First-principles data

Calculations on Al₃As₂Ga₂InP₄ [Cm, monoclinic] with PBE+D3(BJ) (remark: doubtful: it includes the strain energy of another functional's geometry) yield an energy of mixing from GaAl2P2As and GaIn2P2As in the Cm structure of 4.575 meV/atom.